Calculated properties

formula & space group & case & method & remark & ¹⁹⁷Au Fermi contact term a$_{iso}$ [MHz] & gold-197 anisotropic hf parameter b (A∥ = a + 2b) [MHz] \\
\hline
diamond cubic Si & Fd-3m & Au on Si's site next to B on Si's site, charge 0, spin 1, about C1 symmetry, nucleus: Au with 1 B at 2.27 Å and 3 Si at 2.47 to 2.49 Å, part of the defect, 2.27 Å from the atom with the most spin & r²SCAN on HSE06 geometries & transition-metal guests' couplings missed their lab check; the ground state is unsure; the orbital term is left out, and may be large & -0.20 & -8.11 \\